Simulation summary

When C9H9N3O5 in P-1 is calculated with r2SCAN+rVV10 shifted to the HSE06 gap, the long-wavelength limit of the optical refractive index n∞ is 1.79, the clamped-ion dielectric permittivity ε(∞) is 3.21, the index of refraction n for 589 nm light is 1.85, the long-wavelength refractive-index anisotropy is 0.434, the birefringence at 589 nm is 0.498 and the Abbe number Vd is 16.
When Np2H2IBr3 in P3m1 is calculated with r2SCAN+rVV10 shifted to the HSE06 gap, the long-wavelength limit of the optical refractive index n∞ is 2.12, the clamped-ion dielectric permittivity ε(∞) is 4.48, the index of refraction n for 589 nm light is 2.19, the long-wavelength refractive-index anisotropy is 0.068, the birefringence at 589 nm is 0.087 and the Abbe number Vd is 20.